According to MACE-MPA-0 (machine-learned potential), BaSrSi4 in F-43m (remark: without LO-TO splitting) has a highest optical phonon frequency at Γ of 332 cm^-1.

At the r2SCAN+D3(BJ) level, PtN2O2 in R-3m, rhombohedral (ε_biax = +1.5% in the (0001) plane) (remark: without LO-TO splitting) shows a highest optical phonon frequency at Γ of 2500 cm^-1.

At the PBEsol+D3 level, LiGaSSe in I212121 (-3% biaxial strain in the (010) plane) (remark: without LO-TO splitting) shows a highest optical phonon frequency at Γ of 445 cm^-1.

According to PBEsol, Ga3SbAs2 in I-4m2, tetragonal (remark: without LO-TO splitting) has a highest optical phonon frequency at Γ of 249 cm^-1.